At the r2SCAN on HSE06 geometries level, N on Ge's site next to a vacancy of Ge in diamond-cubic Ge (space group Fd-3m) (at the measured lattice, charge -2, spin 1/2, about Cs symmetry, nucleus: Ge with 3 Ge at 2.48 to 2.53 Å, with the most spin, mean of 2 alike) (remark: probably depends on the cell's size; sensitive to the k-mesh; the isotropic part lacks core polarization) shows a ⁷³Ge isotropic HF parameter a of -173 MHz and a ⁷³Ge dipolar hyperfine constant T (A∥ = a_iso + 2T) of -6.31 MHz.